First-principles data

[GGA-PBEsol] Co1 La1 Sb2(101) [P4/nmm], 8.0 Å film: net magnetization = 0.09 μB/atom
[HSE12] Br4 Ce6 Cl2 Ge3 [C2/m]: net magnetization = 0.40 μB/atom
[rVV10] Bi2 F8 Ni1 [C2/m], nanosheet, 2 layers (remark: not the ground state): net magnetization = 0.18 μB/atom
[r²SCAN] Fe2 Si1 [P4/mmm]: net magnetization = 0.91 μB/atom
[GGA-PBEsol] VO2 [Cmcm]: net magnetization = 0.33 μB/atom
[MS-PBEl] Pb2ZnReO6 [I4/m]: net magnetization = 0.10 μB/atom
[GGA-PBEsol] Al1 Fe1 Ni4(100) [C2/m], 3.8 Å film: net magnetization = 0.81 μB/atom
[GGA-PBEsol] O3 Rh1 Sm1(100) [Pnma], 5.7 Å film: net magnetization = 1.00 μB/atom
[HSE] Na1 Ni1 O2 [P21/c]: net magnetization = 0.25 μB/atom
[SOGGA] Ir1 La1 O6 Rh1 [P312] (remark: not the ground state): net magnetization = 0.30 μB/atom
[r²SCAN] Co3 Fe2 Ni2(11-20) [R3m], 4.9 Å film: net magnetization = 1.91 μB/atom
[HSE] Cr1 In1 S3 [Cmc21], nanosheet, 1 layer: net magnetization = 0.60 μB/atom
[DFT-LDA] Ge1 Mn4 S8 [F-43m]: net magnetization = 1.09 μB/atom
[GGA-PBEsol] Co3Pt [I4/mmm], (100) surface, 7.2 Å film: net magnetization = 1.47 μB/atom
[HSE] Am1 Cl3(0001) [P63/m], 6.2 Å film: net magnetization = 1.50 μB/atom
[HSE] Ba2 F6 Ni1, (0001) slab, about 9 Å thick (on the ordered crystal's own axes), with Pb for the outermost Ba: net magnetization = 0.22 μB/atom
[rMS-RPBEl] Ru2 Si2 Zr1, (100) slab, about 8 Å thick (on the ordered crystal's own axes), with Pd for the outermost Ru: net magnetization = 0.08 μB/atom
[HISS] Cu1 Gd3 O6(110) [P-1], 8.8 Å film: net magnetization = 2.10 μB/atom
[r²SCAN] Co3 Cu5 [P2/m]: net magnetization = 0.66 μB/atom
[HSE] Co1 Cu3(010) [C2/m], 3.7 Å film: net magnetization = 0.52 μB/atom
[MGGAC] Cu1 Mo1 O4 [Cmcm]: net magnetization = 0.17 μB/atom
[DFT-LDA] Ga1 Mn1 Sn1(001) [I4/mmm], 12.2 Å film: net magnetization = 0.66 μB/atom
[GGA-PBEsol] Fe4Ni5 [I4/mmm]: net magnetization = 1.52 μB/atom
[HLE16] SrCuNiF6 [C2], (100) surface, 10.8 Å film: net magnetization = 0.33 μB/atom
[optPBE-vdW] TiCr2, (10-10) film, about 8 Å thick, with Mn for the outermost Cr: net magnetization = 0.11 μB/atom
[GGA-PBEsol] Ge1 Sc1 Tb1, (001) slab, about 8 Å thick: net magnetization = 1.88 μB/atom
[r2SCAN+rVV10] Co1 Ni1(0001) [R-3m], 8.0 Å film: net magnetization = 1.31 μB/atom
[r²SCAN] SrFe2ZrO6 [Pmn21] (remark: not the ground state): net magnetization = 0.99 μB/atom
[GGA-PBEsol] MoRu2Al, (110) film, about 8 Å thick, with Co for the outermost Ru: net magnetization = 0.13 μB/atom
[r²SCAN] Fe4 Ni1 Pd3 [I4/mmm]: net magnetization = 1.75 μB/atom
[PBEsol+SOC] Mn2 Nb1 Zr1 [P4/mmm]: net magnetization = 0.10 μB/atom
[r²SCAN] Co4 Ir3 Pt1 [P4mm]: net magnetization = 1.21 μB/atom